| crystal | symmetry | system | functional | remark | result | expt. |
|---|---|---|---|---|---|---|
| monoclinic HfZrTiN₃ | P2₁/m | - | PET-MAD-S 1.6 (machine-learned potential) | - | bulk elastic modulus 223 GPa | - |
| K2CaTa2O7 | I4/mmm | - | DD-RSH-CAM | - | calculated E_gap 5.17 eV | - |
| cubic Cr₃Ir | Pm3̄n | +3% biaxial strain in the (001) plane, other dimensions held | r²SCAN | - | distance from iridium to the closest atom in its first coordination shell 2.610 Å; longest Ir bond length in the first coordination shell 2.636 Å | - |
| Fe2PtAu3Ir2 | Pmmm | +1.6% biaxial strain in the (010) plane, other dimensions held | PBEsol+DMFT | - | calculated E_gap 0.00 eV | - |
| Fe3Ir8 | C2/m | +2.25% shear strain between [001] and [010] | HSE | - | calculated E_gap 0.00 eV | - |
| Ga4TeS3 | Pm | +2.25% shear strain between [100] and [010] | OFR2 | - | calculated E_gap 1.26 eV | - |
| monoclinic Cs₂HgTe₂ | C2/m | - | HSE | - | calculated direct gap Eg,dir 2.410 eV | - |
| monoclinic dibromogermane | C2/m | on the lattice of GeH2Cl2 | MS0 | - | electron band mass 0.42 m₀ | - |
| tetragonal HfNi₄S₄ | I4̄2m | +0.5% biaxial strain in the (110) plane | GGA-PBEsol | - | D(E) averaged from about 0.2 eV below to about 0.2 eV above EF 0.819 states/eV per atom; strain energy Es 0.368 meV per atom; mean in-plane stress (negative in compression) 0.722 GPa | - |
| Ni9AuSn2 | P4/mmm | - | PET-OMat-S (machine-learned potential) | - | softest optical mode frequency at q = 0 (negative if unstable) 75.71 cm^-1 | - |
| Ba2IrS6 | Fm-3m | - | DFT-LDA | - | D(E) averaged from about 0.2 eV below to about 0.2 eV above EF 1.230 states/eV per atom | - |
| monoclinic HfSnSe₂Te₂ | Cm | - | r²SCAN+D3(BJ) | - | volume 29.5 Å³/atom | - |
| trigonal sulphur | P3₂21 | - | GW (G0W0@r²SCAN) | - | calculated E_gap 4.10 eV | S (native sulfur, Fddd): band gap 2.6 eV (approximate) |
| orthorhombic BaYLiTe₃ | Cmcm | - | GGA-PBEsol | - | directionally averaged hole effective mass (harmonic mean) 0.358 m₀; GH 19.69 GPa; VRH-averaged elastic modulus E 50.10 GPa; Poisson's ratio (Voigt–Reuss–Hill average) 0.272; polycrystalline longitudinal elastic wave velocity vl 3.380 km/s | - |
| triclinic Cu₂InAlS₂Se₂ | P1 | - | PET-OMAD-S+D3(BJ) (machine-learned potential) | - | bulk elastic modulus 78 GPa | - |
| tetragonal MnPtNi₂ | P4/mmm | - | GGA-PBEsol | without LO-TO splitting | maximum zone-center phonon frequency (no LO-TO splitting) 265 cm^-1 | - |